Relaxed structures from a DFT study of these cases:
- an O vacancy with added NH near the interface of monoclinic HfO2(001) on amorphous SiO2
- an O vacancy near the interface of monoclinic HfO2(001) on amorphous SiO2

They can include metastable forms and reference structures, such as a clean host or a free molecule. Learned potentials proposed many of the starting structures, and made any amorphous part.

A periodic cell (HHf50NO177Si39, charge +4), relaxed in r2SCAN:
268
Lattice="11.4649 0 0 0.1224 11.5557 0 0 0 26.6217" pbc="T T T"
O 0.545 4.056 0.038
O 10.484 1.818 0.093
O 2.892 8.617 0.099
O 7.939 8.822 0.11
O 3.438 11.292 0.103
O 1.188 6.716 0.204
O 6.119 4.131 0.294
O 2.788 2.262 0.524
O 9.65 5.268 0.538
O 0.597 9.286 0.512
O 7.448 0.22 0.639
Hf 5.677 11.368 0.629
O 5.475 6.96 0.771
Hf 3.558 6.746 0.902
Hf 10 8.99 0.946
Hf 0.78 2.208 1.191
Hf 7.742 4.473 1.202
Hf 9.129 0.761 1.376
Hf 4.701 3.159 1.356
Hf 0.133 5.56 1.549
Hf 2.4 10.068 1.541
Hf 6.825 7.982 1.654
O 1.181 0.28 1.793
O 8.284 2.664 1.804
O 3.583 4.872 1.761
O 5.821 9.7 1.89
O 10.636 7.335 2.014
O 5.463 1.435 2.38
O 10.132 10.669 2.423
O 0.906 3.749 2.537
O 7.75 6.142 2.456
O 3.278 8.322 2.592
O 10.808 1.728 2.734
O 8.609 8.652 2.726
O 6.287 4.014 2.811
O 1.644 6.252 2.848
O 3.832 10.937 2.809
O 10.324 5.088 3.237
O 8.143 0.532 3.297
O 3.524 2.817 3.252
O 1.241 9.7 3.31
O 5.898 7.558 3.513
Hf 7.121 2.259 3.632
Hf 0.319 11.517 3.627
Hf 2.606 4.587 3.663
Hf 9.489 6.935 3.67
Hf 4.82 9.308 3.729
Hf 3.961 1.02 4.01
Hf 10.847 3.321 4.113
Hf 6.312 5.662 4.127
Hf 1.763 7.894 4.122
Hf 8.666 10.276 4.076
O 1.924 0.746 4.434
O 8.838 3.014 4.502
O 4.31 5.375 4.478
O 6.647 10.017 4.459
O 11.214 7.533 4.59
O 5.85 1.264 5.053
O 1.288 3.576 5.115
O 8.2 5.89 5.115
O 10.547 10.49 5.093
O 3.64 8.19 5.199
O 11.122 1.423 5.34
O 6.567 3.734 5.373
O 2.041 6.02 5.43
O 8.921 8.346 5.384
O 4.343 10.653 5.382
O 3.582 1.973 5.954
O 10.478 4.357 5.967
O 1.37 8.886 6.023
O 8.278 11.262 5.958
O 5.952 6.535 6.085
Hf 1.576 1.677 6.251
Hf 8.459 4.034 6.282
Hf 3.93 6.314 6.33
Hf 10.837 8.588 6.316
Hf 6.273 10.942 6.254
Hf 9.904 0.385 6.691
Hf 5.317 2.698 6.681
Hf 0.746 5.014 6.736
Hf 7.69 7.319 6.745
Hf 3.118 9.597 6.758
O 8.977 2.221 7.143
O 4.313 4.465 7.135
O 6.67 9.081 7.107
O 2.085 11.347 7.074
O 11.289 6.807 7.257
O 6.22 1.011 7.688
O 1.624 3.325 7.735
O 10.894 10.233 7.724
O 8.552 5.646 7.771
O 4.004 7.895 7.84
O 0.091 1.252 7.958
O 6.995 3.611 7.968
O 2.422 5.896 8.037
O 9.336 8.183 8.048
O 4.763 10.496 7.951
O 8.866 0.085 8.553
O 4.311 2.384 8.591
O 11.145 4.683 8.675
Hf 7.904 1.861 8.849
O 6.645 7.036 8.756
O 2.067 9.241 8.76
Hf 3.276 4.089 8.902
Hf 5.681 8.809 8.903
Hf 1.071 11.042 8.869
Hf 10.202 6.473 9.008
Hf 4.708 0.539 9.273
Hf 0.116 2.826 9.341
Hf 9.408 9.822 9.324
Hf 7.047 5.168 9.367
Hf 2.501 7.369 9.405
O 2.701 0.287 9.62
O 7.407 9.67 9.652
O 5.026 4.838 9.849
O 9.595 2.393 9.928
O 0.486 7.199 9.986
O 6.591 0.833 10.292
O 2.018 2.951 10.328
O 8.892 5.385 10.37
O 11.271 10.036 10.37
O 0.402 0.942 10.525
O 7.286 3.287 10.517
O 5.137 10.206 10.547
O 2.696 5.441 10.584
O 4.309 7.667 10.576
O 9.526 7.929 10.784
O 9.013 10.982 11.149
O 4.328 1.46 11.172
O 11.22 3.738 11.288
Hf 2.325 1.067 11.469
Hf 7.11 10.674 11.467
Hf 9.172 3.694 11.552
Hf 4.624 5.718 11.634
O 6.622 5.994 11.573
O 2.141 10.322 11.555
Hf 11.412 8.296 11.685
Hf 6.123 2.244 11.815
Hf 10.584 0.188 11.866
Hf 1.569 4.341 11.969
O 6.889 8.666 12.078
Hf 4.864 8.955 12.201
N 3.178 10.547 12.166
Hf 8.251 7.007 12.276
O 1.79 7.687 12.336
O 4.879 3.798 12.536
O 10.688 9.902 12.82
O 7.27 0.786 12.87
O 9.678 1.733 12.902
O 2.5 2.717 12.901
O 7.636 3.181 13.038
O 9.336 5.168 12.964
O 0.804 0.57 13.099
O 3.007 5.448 13.101
O 10.491 7.303 13.214
O 5.645 10.615 13.151
O 4.242 7.46 13.307
O 0.514 5.202 13.37
Si 2.661 6.992 13.526
Si 3.938 2.981 13.63
H 10.185 9.687 13.62
O 4.819 1.579 13.699
Si 8.252 1.83 13.717
Si 10.575 5.776 13.864
O 8.017 7.192 14.213
O 1.54 9.894 14.274
Si 5.137 0.072 14.358
Si 0.884 11.379 14.548
O 2.143 7.436 14.991
O 3.973 10.981 15.03
O 3.793 3.572 15.065
O 10.829 11.187 15.114
O 8.178 1.802 15.323
O 10.447 5.412 15.423
O 9.036 9.28 15.372
O 6.222 0.264 15.492
Si 1.576 8.855 15.552
O 1.653 0.505 15.706
Si 8.265 7.841 15.678
O 11.51 8.812 16.037
Si 10.338 9.938 16.087
Si 6.889 1.477 16.339
Si 2.996 11.146 16.324
O 5.931 2.789 16.398
O 6.84 8.018 16.367
Si 4.546 3.652 16.509
O 4.753 5.228 16.721
O 2.485 9.633 16.655
O 9.139 7.034 16.786
Si 10.314 5.931 16.982
O 0.236 6.62 17.427
O 3.554 0.383 17.525
O 3.49 3.026 17.535
O 10.051 10.445 17.547
O 4.644 7.788 17.588
O 7.186 0.901 17.804
Si 6.145 8.401 17.778
Si 4.24 6.24 17.898
O 6.378 9.988 17.862
O 10.021 4.809 18.137
O 2.662 6.113 18.084
Si 3.104 1.712 18.391
O 1.528 1.596 18.661
Si 1.227 6.475 18.706
Si 7.002 11.159 18.794
O 5.029 5.724 19.2
O 6.713 7.739 19.152
Si 10 10.675 19.157
O 10.707 0.45 19.473
O 1.312 7.848 19.528
O 8.418 10.789 19.494
Si 10.73 4.468 19.613
O 0.652 5.304 19.648
O 3.982 1.784 19.716
Si 0.394 1.518 19.834
O 11.091 2.924 19.838
O 10.715 9.443 19.917
O 5.852 11.377 19.89
Si 6.187 6.477 20.037
O 7.417 5.489 20.305
Si 0.714 8.992 20.477
O 1.776 10.226 20.453
Si 4.787 0.821 20.734
O 9.817 4.882 20.879
O 1.156 1.096 21.22
O 5.861 1.711 21.526
Si 8.358 5.017 21.535
O 5.489 6.843 21.462
O 3.631 0.066 21.606
Si 2.149 11.316 21.613
O 5.253 4.2 21.944
O 0.566 8.504 22.02
O 7.78 3.594 22.12
Si 6.277 3.013 22.362
Si 5.051 5.701 22.529
O 8.331 6.165 22.706
O 1.654 10.658 23.037
O 3.556 5.806 23.075
Si 0.739 9.334 23.398
O 6.004 5.809 23.837
O 6.077 2.497 23.901
Si 7.403 6.563 23.987
O 10.757 9.752 23.974
O 10.14 0.664 24.32
O 1.707 4.681 24.342
O 7.14 8.13 24.254
O 11.25 2.957 24.398
Si 3.227 5.15 24.522
O 8.268 10.408 24.511
O 3.541 1.394 24.583
O 1.354 8.404 24.581
O 10.702 5.469 24.756
Si 9.803 10.739 24.797
Si 4.816 2.41 24.881
O 4.119 3.856 24.946
Si 0.338 4.334 25.04
Si 11.092 1.589 25.187
O 8.126 5.981 25.336
Si 7.277 9.379 25.275
O 1.126 1.06 25.698
O 3.467 6.199 25.682
O 5.933 10.147 25.71
Si 9.677 6.173 25.772
Si 2.767 1.064 25.967
O 10.137 7.682 26.02
Si 1.393 8.198 26.172
O 5.218 1.791 26.362
O 9.969 10.749 26.43

A periodic cell (HHf50NO177Si39, charge +3, net moment 1 μB), relaxed in r2SCAN:
268
Lattice="11.4649 0 0 0.1224 11.5557 0 0 0 26.6217" pbc="T T T"
O 0.532 4.069 0.028
O 10.484 1.825 0.079
O 2.885 8.63 0.07
O 7.937 8.844 0.105
O 3.439 11.308 0.084
O 1.181 6.726 0.189
O 6.119 4.15 0.292
O 2.781 2.28 0.507
O 9.648 5.281 0.533
O 0.593 9.299 0.482
O 7.445 0.24 0.624
Hf 5.672 11.389 0.645
O 5.475 6.99 0.741
Hf 3.561 6.767 0.893
Hf 10 9.008 0.938
Hf 0.777 2.225 1.184
Hf 7.742 4.488 1.201
Hf 9.124 0.779 1.368
Hf 4.703 3.178 1.36
Hf 0.134 5.575 1.545
Hf 2.399 10.083 1.518
Hf 6.828 7.989 1.65
O 3.595 4.896 1.75
O 1.183 0.299 1.77
O 8.287 2.681 1.795
O 5.838 9.714 1.882
O 10.637 7.35 1.996
O 5.468 1.448 2.376
O 7.75 6.156 2.448
O 10.128 10.686 2.393
O 0.91 3.764 2.525
O 3.284 8.342 2.563
O 10.811 1.742 2.724
O 8.613 8.664 2.716
O 6.29 4.025 2.811
O 1.652 6.264 2.833
O 3.841 10.956 2.779
O 3.523 2.834 3.228
O 10.328 5.106 3.226
O 8.143 0.551 3.283
O 1.237 9.716 3.264
O 5.89 7.567 3.493
Hf 7.129 2.279 3.643
Hf 0.327 11.538 3.615
Hf 2.614 4.607 3.662
Hf 9.496 6.954 3.668
Hf 4.828 9.331 3.718
Hf 3.968 1.038 4.003
Hf 10.854 3.342 4.111
Hf 6.314 5.677 4.132
Hf 1.772 7.92 4.099
Hf 8.667 10.294 4.063
O 1.93 0.759 4.422
O 6.651 10.027 4.447
O 8.846 3.034 4.491
O 4.316 5.378 4.481
O 11.227 7.543 4.566
O 5.858 1.284 5.049
O 10.542 10.526 5.045
O 1.299 3.61 5.099
O 8.209 5.907 5.105
O 3.648 8.213 5.173
O 11.137 1.452 5.33
O 6.575 3.748 5.38
O 2.057 6.055 5.426
O 8.941 8.362 5.373
O 4.357 10.69 5.351
O 3.589 2.028 5.914
O 1.368 8.965 5.933
O 8.278 11.28 5.939
O 10.49 4.371 5.956
O 5.96 6.56 6.068
Hf 1.589 1.716 6.248
Hf 8.469 4.047 6.292
Hf 3.937 6.336 6.34
Hf 10.854 8.604 6.3
Hf 6.277 10.955 6.253
Hf 9.903 0.411 6.67
Hf 5.316 2.709 6.695
Hf 0.761 5.043 6.738
Hf 7.708 7.323 6.745
Hf 3.113 9.627 6.728
O 8.96 2.23 7.123
O 6.701 9.098 7.082
O 2.159 11.429 7.083
O 4.342 4.491 7.15
O 11.314 6.837 7.238
O 10.89 10.269 7.642
O 6.209 1.025 7.689
O 1.639 3.351 7.727
O 8.572 5.645 7.761
O 4.019 7.929 7.805
O 0.098 1.278 7.945
O 4.773 10.506 7.933
O 7 3.62 7.98
O 9.364 8.181 8.041
O 2.444 5.92 8.055
O 8.866 0.104 8.545
O 4.246 2.361 8.588
O 11.148 4.704 8.63
O 2.019 9.255 8.562
O 6.674 7.03 8.719
Hf 1.078 11.08 8.85
Hf 7.894 1.872 8.853
Hf 3.302 4.152 8.918
Hf 5.709 8.809 8.885
Hf 10.232 6.491 9.025
Hf 4.691 0.52 9.296
Hf 0.101 2.871 9.328
Hf 9.438 9.839 9.285
Hf 7.083 5.178 9.386
Hf 2.522 7.486 9.404
O 7.452 9.629 9.641
O 2.696 0.147 9.783
O 5.07 4.818 9.848
O 9.599 2.462 9.856
O 0.516 7.155 9.952
O 11.274 10.102 10.215
O 6.585 0.819 10.293
O 2.005 3.055 10.331
O 8.926 5.366 10.375
O 0.422 0.988 10.53
O 7.287 3.271 10.54
O 4.427 7.67 10.484
O 5.213 10.182 10.499
O 2.786 5.507 10.64
O 9.573 7.908 10.822
O 4.303 1.466 11.176
O 2.004 8.926 11.152
O 9.057 10.885 11.177
O 11.223 3.837 11.252
Hf 2.283 1.332 11.413
Hf 7.148 10.621 11.452
Hf 9.181 3.651 11.553
Hf 4.665 5.705 11.639
O 6.657 6.023 11.558
Hf 11.436 8.166 11.769
Hf 6.138 2.191 11.85
Hf 10.819 11.505 11.864
N 2.774 9.626 11.958
Hf 1.487 4.569 12.061
Hf 4.867 8.948 12.121
O 6.937 8.687 12.162
Hf 8.296 7.002 12.347
O 4.978 3.814 12.54
O 1.513 6.913 12.563
O 11.116 9.814 12.739
H 2.206 9.957 12.749
O 7.266 0.669 12.88
O 9.732 1.592 12.85
O 2.502 2.861 12.86
O 1.041 0.5 13.043
O 7.682 3.043 13.035
O 9.231 5.062 13.028
O 5.4 10.672 13.073
O 10.444 7.11 13.241
O 4.142 7.399 13.151
O 3.145 5.24 13.338
Si 3.924 3.122 13.624
O 0.361 4.815 13.631
O 4.768 1.639 13.668
Si 8.325 1.684 13.678
Si 2.693 6.78 13.669
Si 10.477 5.607 13.962
Si 5.041 0.129 14.328
O 8.018 7.162 14.284
O 1.659 9.873 14.349
Si 0.937 11.35 14.512
O 10.851 11.152 14.97
O 3.801 3.475 15.143
O 2.281 7.426 15.093
O 3.918 11.066 15.091
O 8.238 1.683 15.29
O 6.182 0.269 15.422
O 10.27 5.356 15.535
O 8.978 9.284 15.461
Si 1.622 8.828 15.613
Si 8.25 7.836 15.74
O 1.575 0.488 15.762
O 11.52 8.766 15.964
Si 10.364 9.927 15.976
Si 6.92 1.433 16.276
O 6.021 2.789 16.378
O 6.797 7.973 16.391
Si 2.943 11.171 16.385
Si 4.622 3.623 16.53
O 4.796 5.214 16.713
O 2.469 9.643 16.741
O 9.113 7.071 16.898
Si 10.249 5.926 17.067
O 10.221 10.519 17.444
O 0.219 6.571 17.45
O 3.504 0.393 17.594
O 3.615 3.037 17.625
O 4.608 7.756 17.622
O 7.195 0.851 17.744
Si 6.108 8.377 17.793
Si 4.242 6.193 17.901
O 6.329 9.966 17.871
O 2.661 6.035 18.077
O 9.977 4.818 18.244
Si 3.133 1.743 18.451
O 1.548 1.722 18.706
Si 1.235 6.425 18.71
Si 7.035 11.129 18.752
Si 10.079 10.674 19.05
O 5.038 5.682 19.205
O 6.69 7.726 19.168
O 8.485 10.736 19.366
O 10.755 0.448 19.464
O 1.36 7.803 19.523
Si 10.725 4.464 19.689
O 0.664 5.274 19.682
O 4.006 1.76 19.781
O 10.779 9.429 19.814
Si 0.413 1.532 19.863
O 11.063 2.914 19.938
O 5.945 11.39 19.904
Si 6.184 6.454 20.043
O 7.429 5.487 20.327
Si 0.748 8.975 20.434
O 1.824 10.198 20.433
Si 4.841 0.788 20.759
O 9.836 4.908 20.963
O 1.202 1.065 21.222
O 5.476 6.824 21.463
O 3.684 0.003 21.61
O 5.889 1.687 21.578
Si 8.358 5.033 21.574
Si 2.194 11.281 21.601
O 5.257 4.184 21.956
O 0.551 8.508 21.981
O 7.787 3.605 22.153
Si 6.289 3.009 22.389
Si 5.042 5.687 22.534
O 8.307 6.19 22.732
O 1.683 10.626 23.019
O 3.542 5.794 23.063
Si 0.735 9.324 23.369
O 5.983 5.812 23.849
O 6.09 2.52 23.934
O 10.758 9.765 23.939
Si 7.374 6.58 24.011
O 10.137 0.672 24.302
O 1.688 4.697 24.336
O 7.101 8.144 24.269
O 11.239 2.966 24.387
Si 3.21 5.159 24.52
O 8.267 10.406 24.49
O 3.548 1.408 24.575
O 1.335 8.387 24.555
O 10.676 5.473 24.744
Si 9.803 10.743 24.775
Si 4.814 2.427 24.893
O 4.105 3.868 24.945
Si 0.319 4.345 25.033
Si 11.089 1.594 25.174
Si 7.267 9.402 25.279
O 8.106 5.999 25.355
O 1.125 1.067 25.67
O 3.456 6.216 25.668
O 5.93 10.181 25.709
Si 9.665 6.187 25.771
Si 2.763 1.079 25.955
O 10.127 7.697 26.003
Si 1.386 8.204 26.151
O 5.211 1.81 26.371
O 9.968 10.756 26.405

A periodic cell (HHf50NO177Si39, charge +2), relaxed in r2SCAN:
268
Lattice="11.4649 0 0 0.1224 11.5557 0 0 0 26.6217" pbc="T T T"
O 10.5 1.817 0.104
O 0.549 4.055 0.053
O 2.902 8.616 0.109
O 7.951 8.816 0.116
O 3.454 11.291 0.102
O 1.192 6.71 0.211
O 6.149 4.128 0.296
O 2.799 2.262 0.528
O 9.665 5.274 0.544
O 0.608 9.286 0.528
O 7.465 0.221 0.639
Hf 5.692 11.374 0.661
O 5.479 6.96 0.787
Hf 3.561 6.747 0.945
Hf 10.012 8.993 0.971
Hf 0.793 2.209 1.211
Hf 7.762 4.472 1.22
Hf 9.142 0.763 1.394
Hf 4.729 3.162 1.373
Hf 0.148 5.561 1.574
Hf 2.419 10.072 1.556
Hf 6.838 7.974 1.671
O 1.196 0.284 1.79
O 8.311 2.667 1.804
O 3.601 4.861 1.754
O 5.846 9.699 1.888
O 10.654 7.337 2.019
O 5.485 1.43 2.372
O 10.15 10.67 2.42
O 0.929 3.75 2.546
O 7.77 6.142 2.466
O 3.3 8.33 2.586
O 10.826 1.732 2.741
O 8.628 8.652 2.73
O 6.309 4.011 2.814
O 1.684 6.258 2.831
O 3.862 10.946 2.8
O 8.165 0.541 3.298
O 3.566 2.832 3.265
O 10.353 5.098 3.25
O 1.267 9.713 3.315
O 5.922 7.568 3.516
Hf 7.153 2.271 3.659
Hf 2.627 4.593 3.684
Hf 9.511 6.947 3.701
Hf 4.844 9.32 3.741
Hf 0.343 11.532 3.65
Hf 3.985 1.027 4.028
Hf 10.871 3.326 4.14
Hf 6.344 5.668 4.146
Hf 1.78 7.901 4.135
Hf 8.687 10.28 4.091
O 1.947 0.774 4.419
O 8.863 3.031 4.504
O 4.338 5.392 4.452
O 6.666 10.025 4.452
O 11.235 7.535 4.597
O 5.879 1.286 5.041
O 1.315 3.594 5.113
O 8.237 5.903 5.126
O 10.57 10.508 5.078
O 3.657 8.215 5.17
O 11.149 1.438 5.336
O 6.603 3.757 5.375
O 2.067 6.032 5.413
O 8.949 8.362 5.388
O 4.373 10.677 5.373
O 8.298 11.264 5.944
O 3.612 1.968 5.967
O 10.506 4.359 5.985
O 1.389 8.884 6.011
O 5.981 6.548 6.068
Hf 1.598 1.692 6.277
Hf 8.486 4.045 6.325
Hf 3.958 6.33 6.324
Hf 10.856 8.602 6.349
Hf 6.298 10.941 6.274
Hf 9.921 0.398 6.703
Hf 5.349 2.723 6.689
Hf 0.773 5.033 6.764
Hf 7.716 7.327 6.778
Hf 3.128 9.622 6.755
O 2.073 11.353 7.025
O 8.976 2.22 7.123
O 4.342 4.484 7.104
O 6.698 9.092 7.106
O 11.348 6.843 7.287
O 6.235 1.02 7.658
O 1.663 3.334 7.72
O 10.906 10.255 7.695
O 8.593 5.654 7.792
O 4.014 7.908 7.768
O 0.106 1.276 7.947
O 4.787 10.5 7.949
O 7.028 3.626 7.98
O 2.458 5.887 8.001
O 9.362 8.187 8.046
O 8.853 0.088 8.528
O 4.4 2.452 8.598
O 11.214 4.726 8.694
O 6.657 7.035 8.72
O 2.106 9.286 8.721
Hf 7.921 1.871 8.884
Hf 3.336 4.136 8.922
Hf 5.671 8.798 8.921
Hf 1.093 11.074 8.887
Hf 10.258 6.524 9.088
Hf 4.746 0.579 9.25
Hf 2.476 7.382 9.346
Hf 9.383 9.839 9.347
Hf 0.154 2.854 9.351
Hf 7.113 5.194 9.411
O 2.721 0.422 9.492
O 7.385 9.583 9.695
O 5.067 4.933 9.831
O 9.63 2.461 9.867
O 0.555 7.228 10.021
O 6.605 0.85 10.263
O 2.064 3.043 10.296
O 11.264 10.07 10.277
O 8.966 5.39 10.407
O 0.431 0.967 10.519
O 7.319 3.307 10.528
O 4.234 7.754 10.451
O 5.147 10.204 10.545
O 2.739 5.513 10.577
O 9.636 7.936 10.739
O 4.326 1.472 11.127
O 8.967 11.001 11.116
O 11.286 3.743 11.31
Hf 2.324 1.126 11.403
O 6.684 6.098 11.527
O 2.217 10.446 11.507
Hf 9.221 3.646 11.594
Hf 4.696 5.885 11.617
Hf 7.086 10.504 11.584
Hf 6.128 2.215 11.782
Hf 11.42 8.428 11.769
Hf 10.594 0.073 11.869
Hf 1.628 4.412 11.96
Hf 4.037 9.367 11.987
O 7.445 8.757 12.315
Hf 8.351 7.041 12.356
O 1.954 7.951 12.359
O 4.889 3.837 12.468
N 2.998 11.025 12.624
O 9.595 1.712 12.82
O 10.809 9.944 12.803
O 7.189 0.712 12.885
O 2.517 2.773 12.873
O 7.581 3.135 13.043
O 9.456 5.007 13.041
O 3.112 5.6 13.088
O 4.339 7.693 13.132
O 5.476 10.489 13.129
O 0.587 0.712 13.244
O 10.488 7.243 13.19
O 0.63 5.278 13.391
Si 2.811 7.144 13.509
H 2.488 10.739 13.463
Si 3.977 3.005 13.569
O 4.816 1.576 13.659
Si 8.203 1.767 13.676
Si 10.643 5.736 13.883
Si 5.059 0.029 14.303
O 8.059 6.914 14.317
O 1.407 9.993 14.379
Si 0.657 11.459 14.64
O 3.844 3.602 15.012
O 2.252 7.551 14.974
O 3.865 11.101 15.077
O 10.649 11.145 15.238
O 8.143 1.733 15.289
O 6.158 0.197 15.443
O 10.555 5.394 15.457
O 8.9 9.117 15.489
Si 1.519 8.881 15.574
Si 8.209 7.651 15.737
O 1.478 0.533 15.815
O 11.446 8.691 15.986
Si 10.235 9.792 16.072
Si 6.853 1.399 16.278
O 5.909 2.724 16.399
O 6.77 7.816 16.419
Si 2.865 11.194 16.353
Si 4.549 3.626 16.473
O 2.394 9.666 16.702
O 4.76 5.195 16.755
O 9.077 6.865 16.878
Si 10.32 5.848 17.014
O 3.462 3.013 17.484
O 0.197 6.586 17.522
O 3.453 0.373 17.58
O 10.043 10.215 17.59
O 7.184 0.821 17.742
O 4.588 7.751 17.662
Si 6.113 8.325 17.795
Si 4.215 6.187 17.929
O 6.396 9.906 17.852
O 10.057 4.685 18.149
O 2.638 6.038 18.12
Si 3.073 1.742 18.392
O 1.501 1.697 18.705
Si 1.212 6.395 18.763
Si 7.008 11.107 18.754
O 4.998 5.676 19.242
O 6.681 7.702 19.193
Si 9.998 10.588 19.152
O 10.737 0.369 19.393
O 8.416 10.768 19.494
Si 10.719 4.389 19.644
O 1.296 7.754 19.61
O 3.985 1.816 19.702
O 0.664 5.189 19.686
Si 0.361 1.469 19.841
O 5.846 11.376 19.835
O 10.997 2.838 19.944
O 10.703 9.405 20.007
Si 6.161 6.436 20.061
O 7.392 5.445 20.321
Si 0.709 8.933 20.52
O 1.79 10.151 20.464
Si 4.79 0.819 20.688
O 9.805 4.879 20.887
O 1.126 1.017 21.216
O 5.861 1.693 21.507
Si 8.348 4.998 21.545
O 5.483 6.816 21.492
O 3.634 0.05 21.556
Si 2.159 11.265 21.598
O 5.246 4.177 21.975
O 7.777 3.572 22.135
O 0.58 8.46 22.068
Si 6.274 2.984 22.364
Si 5.052 5.678 22.563
O 8.321 6.155 22.708
O 1.696 10.623 23.039
O 3.56 5.8 23.107
Si 0.761 9.319 23.423
O 6.077 2.46 23.899
O 6.014 5.793 23.863
Si 7.409 6.561 24
O 10.783 9.765 23.982
O 10.144 0.667 24.332
O 7.137 8.128 24.264
O 11.252 2.958 24.412
O 1.721 4.662 24.365
O 8.287 10.391 24.511
O 3.545 1.396 24.59
Si 3.236 5.146 24.558
O 1.368 8.394 24.605
O 10.718 5.473 24.764
Si 9.817 10.737 24.81
Si 4.824 2.401 24.893
O 4.144 3.855 24.951
Si 0.345 4.332 25.06
Si 11.103 1.586 25.201
O 8.148 5.986 25.338
Si 7.286 9.379 25.291
O 1.137 1.052 25.692
O 3.473 6.194 25.713
O 5.95 10.159 25.718
Si 9.696 6.182 25.785
Si 2.775 1.063 25.979
O 10.152 7.692 26.022
Si 1.403 8.195 26.198
O 5.231 1.791 26.368
O 9.984 10.746 26.436
